Calculated properties

## Sr4TiGeO8 [Cmmm]
LAK results
remark: doubtful: it includes the strain energy of another functional's geometry
formation enthalpy: -3.1 eV per atom

## Au1 Ga12 Pt1 Sr2 [I4/mmm]
r²SCAN results
formation enthalpy: -0.5 eV per atom

## Cs2NiIClBr2 [Pm]
PET-OMat-S (machine-learned potential) results
formation enthalpy: -1.3 eV per atom

## Au7 Cr1 [P4/mmm]
PET-OMat-S (machine-learned potential) results
formation enthalpy: 0.0 eV per atom

## Cd3ZnS3Se [R3m]
r²SCAN results
remark: doubtful: it includes the strain energy of another functional's geometry
formation enthalpy: -0.7 eV per atom

## As1 La2 N1 [P4/nmm]
SevenNet-0 (machine-learned potential) results
formation enthalpy: -1.4 eV per atom

## Cu1 Mn4 Te8 [F$\bar{4}$3m]
HSE results
formation enthalpy: -0.4 eV per atom

## As1 B1 O1 V1 [P4/nmm]
r²SCAN results
formation enthalpy: -0.6 eV per atom

## Ta3Co7MoAl [P3m1]
PET-OMat-S (machine-learned potential) results
formation enthalpy: -0.2 eV per atom

## Co8 Mn4 Si1 Sn3 [R$\bar{3}$m]
r²SCAN results
formation enthalpy: -0.2 eV per atom

## Al4 Ni1 Pt2 [R$\bar{3}$m]
HSE results
formation enthalpy: -1.0 eV per atom

## N8 Ti3 Y5 [R$\bar{3}$m]
TM results
remark: doubtful: it includes the strain energy of another functional's geometry
formation enthalpy: -1.7 eV per atom

## Ir1 La1 Lu5 S2 [Amm2]
GGA-PBEsol results
formation enthalpy: -0.9 eV per atom

## Ag2 Rb1 Se2 Tl1 [P$\bar{3}$m1], P-3m1 order with 62% unlike pairs
PET-MAD-S 1.6 (machine-learned potential) results
formation enthalpy: -0.6 eV per atom

## Hf1 Mo2 Si4 Zr3 [Immm]
r²SCAN results
formation enthalpy: -0.8 eV per atom

## RbSiTe2 [I4/mcm]
MS1 results
remark: doubtful: it includes the strain energy of another functional's geometry
formation enthalpy: -0.3 eV per atom

## Cu2GaAlTe2Se2 [C2]
HSE results
remark: doubtful: it includes the strain energy of another functional's geometry
formation enthalpy: -0.6 eV per atom

## Ba3ScO [Pm-3m]
HSE results
formation enthalpy: -0.7 eV per atom

## In2 O4 Zn1 [Cmcm]
r²SCAN results
formation enthalpy: -1.7 eV per atom

## S1 Se7 V2 Zr2 [P3m1]
SOGGA results
remark: doubtful: it includes the strain energy of another functional's geometry
formation enthalpy: -0.9 eV per atom

## Ni5 Sn1 [C2/m], spins ferromagnetic
BEEF-vdW results
remark: doubtful: it includes the strain energy of another functional's geometry
formation enthalpy: -0.1 eV per atom

## Co10 Mo1 Ti1 [R$\bar{3}$]
r²SCAN results
remark: doubtful: it includes the strain energy of another functional's geometry
formation enthalpy: 0.1 eV per atom

## Cd1 K2 Si1 Te4 [I$\bar{4}$2m]
r²SCAN+D3(BJ)-ATM+SOC results
remark: doubtful: it includes the strain energy of another functional's geometry
formation enthalpy: -0.7 eV per atom

## Hf1 N3 Sc2 [P$\bar{3}$m1]
GGA-PBEsol results
formation enthalpy: -2.1 eV per atom